- Hg3Sb2AsP3 (space group Cm): rVV10 mean distance from Sb to its 3 nearest neighbours 2.619 Å